Simulation summary

formula	case	theory	remark	G(product complex) − G(separated reactants) at 25 °C [kJ/mol]
the aqueous cleavage of the Si-N bond of Si(OH)3-N(SiH3)2 (a cluster model of silicon nitride) by HF2⁻ with NH4⁺	3 further explicit waters, etchant at 1 mol/L, its parts already together, associative path	r2SCAN-D4/SMD//B3LYP-D4	this method missed its lab check	-30.1
attack of HF$_{2}$⁻, accompanied by NH$_{4}$⁺, that cleaves the Zr–O bond of Zr(OH)$_{3}$-OZr(OH)$_{3}$ (a molecular model of ZrO$_{2}$) in water	3 additional explicit water molecules, 1 M preassociated etchant, incoming ligand binds to the metal first	PBE0-D3(BJ)/SMD//B3LYP-D4	this method missed its lab check; includes the metal's uptake of water; the metal may hold too few waters; forms with a further bridge, which can be much lower, were left out	-80.1
aqueous cleavage of the Si-O bond of Si(OH)-O at a bridgehead of the cage Si(OSiH2O)3SiH (a cluster model of SiO2) by acid hydrolysis with H3O⁺	1 M etchant, 3 more waters treated explicitly, associative channel	r2SCAN-D4/SMD//B3LYP-D4	this method missed its lab check; probably too high, as the hydronium must stay beside the bond	41.0
aqueous cleavage of the Sb-O bond of Sb(OH)2-OSb(OH)2 (a cluster model of the native oxide of a III-V compound of Sb) by water	microsolvated by 3 additional waters, in pure water, associative channel	LC-ωPBE-D3(BJ)/SMD//B3LYP-D4	this method missed its lab check	17.9
HF-mediated Si–Ge bond scission in the SiGe model cluster SiH$_{2}$F-GeH$_{3}$ in water	1 M etchant, 3 more waters treated explicitly, associative channel	ωB97M-V/SMD//B3LYP-D4	this method missed its lab check	-78.9
the aqueous cleavage of the Si-N bond of Si(NH2)2F-N(SiH3)2 (a cluster model of silicon nitride) by water (helped by H3PO4)	3 further explicit waters, etchant at 1 mol/L, associative path	LC-ωPBE-D3(BJ)/SMD//B3LYP-D4	this method missed its lab check	-85.2
water attack on B(OH)$_{2}$–OSi(OH)$_{3}$ with B–O bond rupture in the aqueous phase (molecular model of borosilicate glass)	microsolvated by 3 additional waters, in pure water, associative channel	PBE0-D3(BJ)/SMD//B3LYP-D4	this method missed its lab check	7.4
Si-C bond-breaking step in wet etching of low-k SiCOH (modeled by the SiF$_{3}$-CH$_{3}$ cluster) by aqueous NH$_{2}$O⁻	1 M etchant, 3 more waters treated explicitly, associative channel	PBE0-D3(BJ)/SMD//B3LYP-D4	this method missed its lab check	-129.8
aqueous-phase reaction of H$_{3}$PO$_{4}$ with the borosilicate glass cluster model Si(OH)$_{3}$-OB(OH)$_{3}$⁻ that breaks the Si–O bond	1 M etchant, 3 more waters treated explicitly, associative channel	PBE0-D3(BJ)/SMD//B3LYP-D4	this method missed its lab check	-16.6
the aqueous cleavage of the Si-N bond of Si(NH2)2F-NHSiH3 (a cluster model of silicon nitride) by HF2⁻	4 further explicit waters, etchant at 1 mol/L, associative path	PBE0-D3(BJ)/SMD//B3LYP-D4	this method missed its lab check	-52.8
the aqueous cleavage of the Si-O bond of SiF3-OSiH3 (a cluster model of SiO2) by water (helped by H2PO4⁻)	3 further explicit waters, etchant at 1 mol/L, associative path	ωB97M-V/C-PCM//B3LYP-D4	this method missed its lab check	11.5
Si-Ge bond breaking by HF$_{2}$⁻(aq) in SiGe modeled as a SiH$_{2}$(OH)-GeH$_{3}$ cluster	1 M etchant, 3 more waters treated explicitly, associative channel	PBE0-D3(BJ)/SMD//B3LYP-D4	this method missed its lab check	-69.9